DFT results

1. zinc-blende SiGe in F-43m, Pt on Si's site, an ordered alloy, net spin 2 μB at charge 0 and 1 μB at charge -1: HSE06 + one-dimensional multiphonon theory (remark: the same atoms are lower as another defect; the spin is unsure; from an extrapolated curve; such values missed their lab check badly, and real capture can be far faster) direct multiphonon electron capture cross-section at 300 K, charge state 0 1.6e-17 cm², direct multiphonon electron capture cross-section at 150 K, charge state 0 6.1e-19 cm², direct multiphonon electron capture cross-section at 450 K, charge state 0 5.4e-17 cm², electron trapping coefficient at 300 K via direct multiphonon emission, trap charge state 0 prior to capture 3.2e-10 cm³/s, apparent activation energy for thermally activated electron capture, from σn(T) near 300 K, capture at charge 0 0.10 eV
2. atomic H adsorbed on α-cristobalite SiO2(101) with 4.9 Si-H per nm², coverage 0.61 per nm², reacted: H2 (with H from the surface, unbound): rev-vdW-DF2//r²SCAN+rVV10 (remark: not checked against measurements; other products may be lower) E_ads for reactive adsorption from the gas phase (negative if exothermic) -0.59 eV
3. a-InGaZnO (In:Ga:Zn = 4:2:3), Zn atom (bonded to 4 O at 1.89 to 2.03 Å), quenched structure 3, no defects: r²SCAN (remark: such values missed their lab check; a learned potential made the glass) ⁶⁷Zn quadrupole coupling C_Q (eQV_zz/h) 15.6 MHz, ηQ 0.55
4. hydroxylated monoclinic HfO2(-111), with 2.3 terminal OH and 2.3 bridging OH per nm², C atom (bonded to 3 H and Al, and to Hf of the surface; one of 2 alike) of intact adsorbed AlMe3, coverage 0.76 per nm²: r²SCAN ΔSCF on r²SCAN+rVV10 geometries (remark: its lab check passed, but had no case like this) C 1s XPS peak position on a binding-energy scale zeroed at the adsorbate-free surface's vacuum level and calibrated with one measured line 288.13 eV
5. ZrCd in P4/nmm, tetragonal, after r2SCAN structural relaxation: r²SCAN average Fermi velocity 5.71 ×10⁵ m/s
6. perovskite NdInO3, stress-free, space group Pnma, pseudocubic axes a ≤ b ≤ c: PBEsol on r²SCAN+rVV10 geometries (remark: this method missed its lab check) optical dielectric constant along the a axis 4.71, high-frequency dielectric constant along b 4.93, high-frequency relative permittivity parallel to the c axis 4.93
7. trigonal Te in P3121, trigonal, P interstitial: r²SCAN+rVV10 closest phosphorus–tellurium distance, charge state +3 2.47 Å, closest phosphorus–tellurium distance, charge state +1 2.44 Å, closest phosphorus–tellurium distance, charge state 0 2.43 Å, closest phosphorus–tellurium distance, charge state -1 2.43 Å
8. amorphous InGaZnO4 of low density (4.75 g/cm³), Ga atom (neighbours O at 1.85, 1.87 and 1.89 Å; H at 1.63 Å; nearest metal Ga at 2.81 Å; 1.63 Å from the defect) at an O vacancy holding one H (charge +1; as H on metal; the missing O was bonded to 1 Ga and 2 Zn; nearest metals Ga at 1.8 Å, Zn at 2.1 Å, Zn at 2.8 Å, In at 3.1 Å and Ga at 3.7 Å): LAK on r²SCAN geometries (remark: such values missed their lab check; a learned potential made the glass; the sign means little, as η is near 1) NQCC C_Q for Ga-71 18.0 MHz, ηQ 0.90
9. surface-bound CH3C(CH)CH3 on (001)-oriented, Mo/N-terminated beta-phase Mo2N: optB88-vdW//rev-vdW-DF2 (remark: the same calculation in rev-vdW-DF2 missed its lab check; some starts fell apart, so it may be short-lived) formation energy w.r.t. CH4(g) + H2(g) 2.32 eV
10. MgO in Fm-3m, Na on Mg's site next to a vacancy of O, in its lowest form at each charge: HSE (remark: the supercell may bias an open shell's anisotropy; not checked against measurements) hydrostatic strain-induced shift in formation energy for charge state q = 0 at ΔV/V = -1.5% 94 meV, hydrostatic strain-induced shift in formation energy for charge state q = 0 at ΔV/V = +1.5% -98 meV, E_f(ε) − E_f(0) for charge state q = 0, biaxial strain ε = -2% in the (001) plane, most favorable orientation 125 meV, E_f(ε) − E_f(0) for charge state q = 0, biaxial strain ε = +2% in the (001) plane, most favorable orientation -261 meV, change in defect formation energy at -1% strain under uniaxial stress along [110] for charge state 0, most favorable orientation 30 meV, change in defect formation energy at +1% strain under uniaxial stress along [110] for charge state 0, most favorable orientation -63 meV
11. reaction GeH2(GeH3)-GeH3 + H2O (Ge-Ge cleavage, aqueous, Ge cluster model), in neat water with 3 additional explicit waters, direct route without adduct formation: ωB97M-V/C-PCM//B3LYP-D4 (remark: this method missed its lab check; rough, as its top isn't a saddle; ωB97M-V's barriers for Ge and SiGe are far above those from measured etch rates) Gibbs free energy barrier at 25 °C (largest rise from the reactants or any preceding minimum) 192.1 kJ/mol, log10 of the reaction rate per bond in 1/s from the Eyring equation for pure water at 25 °C -20.9
12. Al(CH3CH(CH2)CH3)Cl2 adsorbed on Al-terminated Al3Ti(110): optB88-vdW//rev-vdW-DF2 (remark: the same calculation in rev-vdW-DF2 missed its lab check) binding energy to the surface (negative if bound) -1.94 eV, ΔE_form (ref. Al(s), CH4(g), HCl(g), H2(g)) -1.80 eV